Computed values

Q: What does B3LYP-D4/C-PCM with no outer waters give for the [Al(C5HF6O2)(H2O)4]2+ cation in aqueous media (octahedral, singlet, ligand bound by 2 carbonyl O; ligand, in any protonation state: hexafluoroacetylacetonate)?
A: The shortest bond length from Al to the ligand's carbonyl O is 1.873 Å, the longest bond length from Al to the ligand's carbonyl O is 1.886 Å, the shortest bond length from Al to water is 1.895 Å and the longest bond length from Al to water is 1.917 Å.